DD-RSH-CAM gives orthorhombic Cs3F5Sn (space group Ibam) a computed DD-RSH-CAM band gap of 4.79 eV. DD-RSH-CAM predicts that orthorhombic F10K12SiTe3 (space group Pmmm) has a computed DD-RSH-CAM band gap of 4.78 eV. DD-RSH-CAM predicts that hexagonal Ho2I9Rb3 (space group P63/m) (remark: 4f levels left out) has a computed DD-RSH-CAM band gap of 5.69 eV. DD-RSH-CAM gives tetragonal ordered Mg0.8Cd0.2S (space group I4/m) (atoms: as cut) a computed DD-RSH-CAM band gap of 3.65 eV.